| formula | measured | method | remark | result |
|---|---|---|---|---|
| C-type neodymium sesquioxide | Nd2O3 (C-form, Ia-3): optical gap = 4.0 eV (film, 298 K, UV absorption edge) | HSE | 4f levels left out | theoretical direct band gap 5.20 eV |
| alpha-NaFeO2-type potassium bismuth disulfide | - | r²SCAN+rVV10 | - | formation energy from the elements -1.0 eV atom⁻¹ |